(10-10)-oriented Y6RuSb2 surface (P-62m, #189), 7.0 Å thin film by r2SCAN -> density of states N(E) averaged over approximately E_F ± 0.2 eV 1.094 states/eV per atom
(100)-oriented BaSn2Ge2 surface (I4/mmm, #139), 9.8 Å thin film by r2SCAN (remark: doubtful) -> density of states N(E) averaged over approximately E_F ± 0.2 eV 0.426 states/eV per atom
(10-10)-oriented SrMg2Ag2Sn2 surface (R-3m, #166), 4.1 Å thin film by HSE06 (remark: doubtful) -> density of states N(E) averaged over approximately E_F ± 0.2 eV 0.290 states/eV per atom
(001)-oriented Ba3Pd2Zn4 surface (C2/m, #12), 8.8 Å thin film by LDA (remark: doubtful) -> density of states N(E) averaged over approximately E_F ± 0.2 eV 0.625 states/eV per atom
(110)-oriented Nb4Mo surface (I4/m, #87), 5.1 Å thin film by mBEEF -> density of states N(E) averaged over approximately E_F ± 0.2 eV 1.210 states/eV per atom
Fe2CuAl3, (110)-cut slab, thickness ~8 Å, Au replacing the outermost Cu atoms by HSE06 -> density of states N(E) averaged over approximately E_F ± 0.2 eV 0.194 states/eV per atom, electron spin polarization in an energy window around E_F 17.90 %, highest spin magnetic moment among all atomic sites 2.848 μB
CaAg2In (P63/mmc), (10-10) surface, 8.2 Å film by r2SCAN+D4 -> density of states N(E) averaged over approximately E_F ± 0.2 eV 0.565 states/eV per atom
Sc4ZrRu5 (P4/mmm), (101) surface, 12.5 Å film by PBEsol -> density of states N(E) averaged over approximately E_F ± 0.2 eV 0.887 states/eV per atom
(110)-oriented WPt5Zn4 surface (P4/mmm, #123), 7.9 Å thin film by r2SCAN+rVV10 -> density of states N(E) averaged over approximately E_F ± 0.2 eV 0.452 states/eV per atom
BaCaZn (P4/mmm, #123) by SOGGA -> density of states N(E) averaged over approximately E_F ± 0.2 eV 0.887 states/eV per atom
Ir3Co (I4/mmm), (100) surface, 7.5 Å film by HSE06 -> density of states N(E) averaged over approximately E_F ± 0.2 eV 0.556 states/eV per atom, electron spin polarization in an energy window around E_F -20.99 %, highest spin magnetic moment among all atomic sites 2.390 μB
WRh3Al2 (P4/mmm, #123) by r2SCAN -> density of states N(E) averaged over approximately E_F ± 0.2 eV 0.291 states/eV per atom